{"compound": "HfNb2Ga2(100)", "space_group": "#127", "system": "t_film = 17.5 Å", "method": "r2SCAN+SOC", "work function [eV]": 3.9}
{"compound": "BaRh2F12", "space_group": "#2", "system": "point defect V(Rh)×, supercell size: 30 atoms, reference: pure elements", "method": "rVV10", "formation energy [eV]": 10.2}
{"compound": "SrAlGaS4", "space_group": "#23", "method": "r2SCAN", "remark": "doubtful", "hole mass (harmonic mean over directions) [m_e]": 0.896}
{"compound": "CoNi3Al4", "space_group": "#65", "system": "point defect Zn(Al), x_Zn = 4.17%", "method": "PBEsol", "remark": "doubtful", "net spin moment of the cell [μB]": 2.404}
{"compound": "RbNdO2(11-20)", "space_group": "#166", "system": "t_film = 3.6 Å", "method": "PBEsol", "largest spin moment on one atom [μB]": 2.793, "spin polarisation near the Fermi level [%]": 99.96}
{"compound": "LaPt6Ge3Si", "space_group": "#187", "system": "point defect Au(Pt) (11-fold site), sublattice concentration 1/18", "method": "HSE06", "substitution energy [eV]": 1.5}
{"compound": "Cr2GaC MAX phase", "space_group": "P63/mmc", "system": "Hg substituting for Ga, 1 in 8", "method": "PBEsol+DMFT", "largest lasting moment of a d shell in the paramagnet [μB]": 0.518, "largest instantaneous moment of a d shell [μB]": 2.026}
{"compound": "La2SbO2(100)", "space_group": "#139", "system": "t_film = 8.0 Å", "method": "PBEsol", "remark": "doubtful", "density of states within about 0.2 eV of the Fermi level [states/eV per atom]": 0.253}
{"compound": "Fe5Co3PdNi(110)", "space_group": "#99", "system": "t_film = 3.8 Å", "method": "PBEsol+DMFT", "largest lasting moment of a d shell in the paramagnet [μB]": 2.736, "largest instantaneous moment of a d shell [μB]": 2.882}
{"compound": "Ga3AlP4", "space_group": "#156", "system": "point defect In(Al) (site 1 of 2), sublattice concentration 1/6", "method": "r2SCAN", "calculated widest gap near the Fermi level [eV]": 1.731, "calculated gap between filled and empty levels [eV]": 1.731}
{"compound": "K2FeCuC6N6", "space_group": "P-1", "system": "neutral K vacancy, 32-atom cell", "method": "PBEsol", "net spin moment of the cell [μB]": 1, "largest spin moment on one atom [μB]": 0.502}
{"compound": "V2CS2", "space_group": "#164", "system": "two-dimensional crystal, 2-layer-thick film", "method": "rVV10", "work function [eV]": 5.7}
{"compound": "Al2V2O7", "space_group": "C2/c", "system": "(001) surface, 14.5 Å film", "method": "r2SCAN", "ionization potential [eV]": 5.0}
{"compound": "Ba2PbB6O12", "space_group": "#148", "system": "point defect V(Ba)×, 42-atom simulation cell", "method": "DD-PBE0", "calculated widest gap near the Fermi level [eV]": 4.987, "calculated gap between filled and empty levels [eV]": 4.987}
{"compound": "Cs2KCrBr6", "space_group": "Fm-3m", "system": "(110) surface, 11.8 Å film", "method": "HSE12", "calculated band gap [eV]": 3.1}
{"compound": "Sr3ZrFe2O9", "space_group": "#164", "system": "point defect V(Sr)× (site 1 of 2), 45-atom simulation cell", "method": "PBEsol", "density of states within about 0.4 eV of the Fermi level [states/eV per atom]": 0.291, "spin polarisation near the Fermi level [%]": -40.56, "net spin moment of the cell [μB]": 15.21, "largest spin moment on one atom [μB]": 1.961}
{"compound": "Fe3RuCo2Ni2", "space_group": "Fmm2", "method": "PBEsol", "formation energy [eV/atom]": 0.1}
{"compound": "BaZrP2", "space_group": "R-3m", "system": "(11-20) surface, 3.9 Å film", "method": "TM", "ionization potential [eV]": 3.8}
{"compound": "SrCuP", "space_group": "P-6m2", "method": "r2SCAN-L", "remark": "doubtful: it includes the strain energy of another functional's geometry", "formation energy [eV/atom]": -0.9}
{"compound": "Ca2CdAs2(110)", "space_group": "#36", "system": "t_film = 12.4 Å", "method": "r2SCAN", "ionization potential [eV]": 3.4}
{"compound": "Al5P2Sb3(11-20)", "space_group": "#160", "system": "t_film = 6.2 Å", "method": "HSE03", "calculated smallest direct gap [eV]": 0.518}
{"compound": "Mg2Cd2AsSe2I", "space_group": "P1", "method": "r2SCAN", "formation energy [eV/atom]": -0.9}
{"compound": "PtGe2(110)", "space_group": "#58", "system": "t_film = 16.9 Å", "method": "WC", "work function [eV]": 4.3}
{"compound": "MoP", "space_group": "#156", "system": "point defect La(Mo), sublattice concentration 1/18", "method": "HISS", "density of states within about 0.4 eV of the Fermi level [states/eV per atom]": 0.297}
{"compound": "Ti5MoSi4", "space_group": "#83", "method": "r2SCAN", "density [g/cm³]": 4.981, "mean distance to the nearest neighbour [Å]": 2.484, "lattice constant a [Å]": 6.592, "lattice constant c [Å]": 3.434, "mean distance from Ti to its 4 nearest neighbours [Å]": 2.581}
{"compound": "Rb2PdI6", "space_group": "#87", "method": "HSE03", "calculated widest gap near the Fermi level [eV]": 0.701, "calculated gap between filled and empty levels [eV]": 0.701}
{"compound": "RhSbSe4", "space_group": "#12", "system": "two-dimensional crystal, 4-layer-thick film", "method": "HISS+SOC", "calculated band gap [eV]": 1.1}
{"compound": "Cd6S5Te", "space_group": "Cm", "system": "neutral S vacancy (site 5 of 5), 36-atom cell", "method": "SCAN0", "calculated widest gap near the Fermi level [eV]": 2.650, "calculated gap between filled and empty levels [eV]": 2.650}
{"compound": "Mo2V2S7Te", "space_group": "#156", "system": "point defect v(Mo)× (6-fold site), supercell size: 36 atoms, reference: pure elements", "method": "rVV10", "formation energy [eV]": 5.5}
{"compound": "VMoMn4", "space_group": "#216", "system": "neutral vanadium on the Mo site, 24-atom simulation cell", "method": "r2SCAN", "density of states within about 0.4 eV of the Fermi level [states/eV per atom]": 1.354}
{"compound": "Ti3GaN(100)", "space_group": "#127", "system": "t_film = 11.3 Å", "method": "HSE06", "work function [eV]": 2.6}
{"compound": "Sn3Sb4", "space_group": "#12", "system": "point defect Ga(Sn) (site 1 of 3), sublattice concentration 1/18", "method": "r2SCAN", "density of states within about 0.4 eV of the Fermi level [states/eV per atom]": 0.330}